ordered Mg0.5Cd0.5Te (P-4m2) | PET-MAD-S 1.6 (machine-learned potential) | formation energy referenced to the F-43m phases of CdTe and MgTe -5.549 meV per atom